## hexagonal Xe (P6_3/mmc)
rVV10 results
bulk modulus: 6 GPa
lab value: bulk modulus 4.3 GPa (hcp)

## orthorhombic Ti2Pd2GaSb (Ama2)
PET-OMat-S (machine-learned potential) results
bulk modulus: 125 GPa

## orthorhombic MgHg3Se2Te2 (Cmm2)
PET-MAD-S 1.6 (machine-learned potential) results
bulk modulus: 42 GPa

## cubic LiTaOsSn (F-43m)
GGA-PBEsol results
bulk modulus: 189 GPa